We ran r²SCAN on the RhMg2Ca(010) surface in Pnma, orthorhombic (7.8 Å film) and found that its near-Fermi-level density of states (DOS, window half-width ≈ 0.2 eV) is 0.463 states/eV per atom.